Calculated properties

[r2SCAN] Bi7 O24 Sr1 Ti6 (P1): per-atom electron population of the occupied O(2p) states = 4.9, centroid of the occupied O 2p PDOS (E_VBM = 0) = -2.61 eV
[r²SCAN+U] Mn2CrV3(PO4)6 (P1): per-atom electron population of the occupied P(3p) states = 1.0, centroid of the occupied P 3p PDOS (E_VBM = 0) = -6.89 eV, per-atom electron population of the occupied O(2p) states = 5.0, centroid of the occupied O 2p PDOS (E_VBM = 0) = -4.70 eV
[r2SCAN] Bi1 O3 Y1 (R-3): per-atom electron population of the occupied Y(4d) states = 1.2, centroid of the occupied Y 4d PDOS (E_VBM = 0) = -2.86 eV, per-atom electron population of the occupied Bi(6s) states = 1.7, centroid of the occupied Bi 6s PDOS (E_VBM = 0) = -8.22 eV, per-atom electron population of the occupied Bi(6p) states = 1.4, centroid of the occupied Bi 6p PDOS (E_VBM = 0) = -3.63 eV
[r2SCAN] MoRhPdPt (P4mm): per-atom electron population of the occupied Pt(5d) states = 8.9, occupied Pt 5d band center relative to the Fermi level = -3.87 eV
[r2SCAN] C1 Co2 Si1 Y2 (Immm): per-atom electron population of the occupied Y(4d) states = 2.0, occupied Y 4d band center relative to the Fermi level = -2.75 eV, per-atom electron population of the occupied Co(3d) states = 7.9, occupied Co 3d band center relative to the Fermi level = -2.31 eV, per-atom electron population of the occupied Si(3p) states = 3.1, occupied Si 3p band center relative to the Fermi level = -3.48 eV
[r2SCAN] Al1 Ti5 (P-62m): per-atom electron population of the occupied Ti(3d) states = 2.9, occupied Ti 3d band center relative to the Fermi level = -1.33 eV, per-atom electron population of the occupied Al(3p) states = 2.6, occupied Al 3p band center relative to the Fermi level = -2.59 eV
[r2SCAN] B6 O18 Pb8 Zn1 (R-3): per-atom electron population of the occupied Pb(6s) states = 1.8, centroid of the occupied Pb 6s PDOS (E_VBM = 0) = -5.47 eV, per-atom electron population of the occupied Pb(6p) states = 1.0, centroid of the occupied Pb 6p PDOS (E_VBM = 0) = -3.02 eV, per-atom electron population of the occupied Zn(3d) states = 10, centroid of the occupied Zn 3d PDOS (E_VBM = 0) = -4.05 eV
[r2SCAN] Al3 Fe1 Si2 (I4cm): per-atom electron population of the occupied Fe(3d) states = 7.2, occupied Fe 3d band center relative to the Fermi level = -2.08 eV, per-atom electron population of the occupied Al(3p) states = 2.1, occupied Al 3p band center relative to the Fermi level = -4.82 eV, per-atom electron population of the occupied Si(3p) states = 2.8, occupied Si 3p band center relative to the Fermi level = -4.27 eV
[r2SCAN] As7 Cu9 Mn3 Nd2 (P-6): per-atom electron population of the occupied As(4s) states = 1.6, occupied As 4s band center relative to the Fermi level = -12.26 eV, per-atom electron population of the occupied As(4p) states = 4.2, occupied As 4p band center relative to the Fermi level = -4.38 eV
[r2SCAN] Ge2 P1 Ru3 Sc3 (P-62m): per-atom electron population of the occupied Sc(3d) states = 1.9, occupied Sc 3d band center relative to the Fermi level = -2.44 eV, per-atom electron population of the occupied Ru(4d) states = 7.3, occupied Ru 4d band center relative to the Fermi level = -2.61 eV, per-atom electron population of the occupied Ge(4s) states = 1.4, occupied Ge 4s band center relative to the Fermi level = -9.26 eV
[r²SCAN+rVV10] Pa1 S1 Se2 (P21/m): per-atom electron population of the occupied Pa(6d) states = 2.7, per-atom electron population of the occupied Pa(5f) states = 1.6, occupied Pa 5f band center relative to the Fermi level = -2.14 eV, per-atom electron population of the occupied Se(4p) states = 4.1, occupied Se 4p band center relative to the Fermi level = -3.09 eV, per-atom electron population of the occupied S(3p) states = 4.3
[r2SCAN] Sc6IrCu5 (Cmmm): per-atom electron population of the occupied Sc(3d) states = 1.9, occupied Sc 3d band center relative to the Fermi level = -2.07 eV, per-atom electron population of the occupied Ir(5d) states = 8.1, occupied Ir 5d band center relative to the Fermi level = -2.98 eV, per-atom electron population of the occupied Cu(3d) states = 9.7, occupied Cu 3d band center relative to the Fermi level = -3.32 eV
[r2SCAN] Pt1 Si1 (P63/mmc): per-atom electron population of the occupied Pt(5d) states = 8.9, occupied Pt 5d band center relative to the Fermi level = -4.77 eV, per-atom electron population of the occupied Si(3p) states = 2.7, occupied Si 3p band center relative to the Fermi level = -4.64 eV
[r²SCAN+rVV10] C2H8I3N (Pccn): per-atom electron population of the occupied I(5p) states = 5.2, centroid of the occupied I 5p PDOS (E_VBM = 0) = -1.24 eV
[r2SCAN] As1 Ce1 O1 Zn1 (P4/nmm): per-atom electron population of the occupied Ce(5d) states = 1.3, occupied Ce 5d band center relative to the Fermi level = -5.04 eV, per-atom electron population of the occupied Ce(4f) states = 1.2, occupied Ce 4f band center relative to the Fermi level = -0.67 eV, per-atom electron population of the occupied Zn(3d) states = 10, occupied Zn 3d band center relative to the Fermi level = -8.35 eV
[r²SCAN+U] ZnMnP2O7 (P-1): per-atom electron population of the occupied Zn(3d) states = 10, centroid of the occupied Zn 3d PDOS (E_VBM = 0) = -4.92 eV, per-atom electron population of the occupied Mn(3d) states = 5.2, centroid of the occupied Mn 3d PDOS (E_VBM = 0) = -2.19 eV, per-atom electron population of the occupied P(3p) states = 1.1, centroid of the occupied P 3p PDOS (E_VBM = 0) = -6.69 eV